Calculated properties

Formula  Space group  System  Functional  Remark  Result  experiment
LiAg$_3$(100) surface  I4/mmm  5.9 Å film  PBE+D4  doubtful  density of states within about 0.2 eV of the Fermi level 0.357 states/eV per atom  -
SiGe  R-3m  As substituting for Ge, under -1% of biaxial strain in the (0001) plane ({111} on the underlying cubic axes), 1 in 14  r²SCAN  doubtful: it includes the strain energy of another functional's geometry  substitution energy 0.52 eV  -
Zn$_3$Tl$_3$AlGa$_2$O$_{12}$  Cm  -  GGA-PBE  -  theoretical band gap 0.53 eV  -
LaScAl$_2$O$_6$(100) surface  Imm2  8.0 Å film  r²SCAN  -  surface energy 1.76 J/m2  -
B11 ZrAg  P4/nmm  -  r²SCAN  -  formation energy -0.13 eV/atom  -
TiPdSi2  Pmc21  -  GGA-PBEsol  -  volume 14.5 Å³/atom  -
ZrTiO4  P2/c  (010) surface, 11.0 Å film  GGA-PBEsol  -  surface energy 1.59 J/m2  -
SnSiO4  C2  -  GGA-PBEsol  -  hole mass (harmonic mean over directions) 2.176 m_e; shear modulus (Hill average) 13.04 GPa; Young's modulus (Hill average) 32.59 GPa; Poisson's ratio (Hill average) 0.250; longitudinal speed of sound in a polycrystal 3.457 km/s; transverse speed of sound in a polycrystal 1.996 km/s  -
ZrSn$_2$GeSi$_2$N$_8$  Pm  -  HSE06@PBE  -  theoretical band gap 2.55 eV  -
L10 PtFe(110) surface  P4/mmm  9.5 Å film  LDA  -  density of states within about 0.2 eV of the Fermi level 0.954 states/eV per atom; spin polarisation near the Fermi level -46.31 %; largest spin moment on one atom 2.978 μB  -
CsScBrCl2  P4/mmm  -  PET-MAD-S 1.6 (machine-learned potential)  doubtful: the cell and its end members may not have kept one structure  energy of mixing from CsScBr3 and CsScCl3 in the Pm-3m structure 8.587 meV/atom  -
AgCuIn$_4$(100) surface  I422  13.5 Å film  AM05  doubtful: it includes the strain energy of another functional's geometry  surface energy 0.72 J/m2  -
2H-cadmium iodide  -  two-dimensional structure, 3 layers  HSE06@PBE  -  ionization energy 6.82 eV  -
CsSeO$_4$(001) surface  I4$_1$/amd  10.9 Å film  GGA-PBEsol  -  theoretical band gap 0.00 eV  -
tetragonal tungsten disilicide  I4/mmm  -  GGA-PBE  -  lattice constant a 3.229 Å; lattice constant c 7.869 Å  a = 3.211, c = 7.829 Å (C11, tetragonal)
Sn$_2$Ge$_6$S$_3$Se$_5$  -  two-dimensional structure  GGA-PBE  -  hole mass (harmonic mean over directions) 0.360 m_e  -